Calculated properties

r²SCAN gives BaTi4N4 (Cmmm) (remark: the magnetic order is undecided) a magnetic moment of 0.04 μB/atom.
r²SCAN+rVV10 predicts that trigonal CrGe3Te5 (P3m1, no. 156) (remark: the magnetic order is undecided) has a magnetic moment of 0.00 μB/atom.
r²SCAN gives orthorhombic CdZn3In2Al2As4S4 (Cmm2, no. 35) a magnetic moment of 0.00 μB/atom.
r²SCAN predicts that Na2Y2Cu(BO3)3 (Ima2) has a magnetic moment of 0.00 μB/atom.
r²SCAN+rVV10 predicts that BiGa2O3F3 (P31m) has a magnetic moment of 0.00 μB/atom.
r²SCAN predicts that orthorhombic Fe4Pd7Ga (Pmmm, no. 47) (remark: the magnetic order is undecided) has a magnetic moment of 0.00 μB/atom.
r²SCAN+rVV10 predicts that hexagonal NdSiC6 (P6/mmm, no. 191) (remark: 4f moments left out) has a magnetic moment of 0.00 μB/atom.
r²SCAN gives TaCo8 (P-31m) a magnetic moment of 1.45 μB/atom.
r²SCAN gives tetragonal Hg3GeP2Se2 (P-4m2, no. 115) a magnetic moment of 0.00 μB/atom.
r²SCAN+rVV10 predicts that Be2Ge3As2Te (P-4m2) has a magnetic moment of 0.00 μB/atom.
r²SCAN predicts that cubic Fe2WAl (Fm-3m, no. 225) has a magnetic moment of 0.00 μB/atom.
r²SCAN predicts that trigonal LiZr2O2N (P-3m1, no. 164) has a magnetic moment of 0.00 μB/atom.
r²SCAN+U gives orthorhombic Mg3CdV4F16 (Imm2, no. 44) (remark: the magnetic order is undecided) a magnetic moment of 0.00 μB/atom.
r²SCAN predicts that Ti2CoRu2Si (P-3m1) has a magnetic moment of 0.17 μB/atom.
r²SCAN gives Zn6CF16 (I-43m) a magnetic moment of 0.00 μB/atom.
r²SCAN+rVV10 gives rhombohedral Zr2SeS3 (R-3m, no. 166) a magnetic moment of 0.00 μB/atom.
r²SCAN+U gives rhombohedral Ba3Bi4O9 (R3, no. 146) a magnetic moment of 0.00 μB/atom.
r²SCAN predicts that orthorhombic Sr4La2Co2TiO11 (Immm, no. 71) has a magnetic moment of 0.00 μB/atom.
HSE06+D3 gives tetragonal Cs4Li3MgSbTe3 (P4/nmm, no. 129) a magnetic moment of 0.00 μB/atom.
r²SCAN gives monoclinic Li3Ca2PN4 (C2/m, no. 12) a magnetic moment of 0.00 μB/atom.
optB86b-vdW gives monoclinic NaCu3Hf2O6 (C2/m, no. 12) a magnetic moment of 0.00 μB/atom.
r²SCAN+rVV10 gives hexagonal Lu2ZnSe4 (P63mc, no. 186) a magnetic moment of 0.00 μB/atom.
r²SCAN predicts that tetragonal VSb2 (I4/mcm, no. 140) has a magnetic moment of 0.00 μB/atom.
r²SCAN gives tetragonal CaMnPt6Al2 (I4/mmm, no. 139) a magnetic moment of 0.00 μB/atom.